First-principles data

Calculations on a strontium–germanium defect pair (SrZr–GeZr) in monoclinic ZrO$_{2}$ (charge -1, spin 1/2, about C1 symmetry, nucleus: Sr with 7 O at 2.29 to 2.57 Å, part of the defect, 4.45 Å from the atom with the most spin) with DD-PBE0 on HSE06 geometries (remark: this charge is never the stable one) yield an atomic spin population (Voronoi partitioning) of 0.008 electrons.